First-principles data

When Ge$_{3}$SiO$_{8}$ in Imm2 is calculated with DFT (PBEsol), the relative energy E$_{rel}$ (reference: Cmmm ordering) is 3.754 meV/atom.